First-principles data

LaIn2BiSe4 (P2/m) (-1.2% equibiaxial strain in (010)) was studied in r2SCAN, where its d_max from In to its first coordination shell equals 3.253 Å and its out-of-plane strain normal to (010) equals 0.840 %.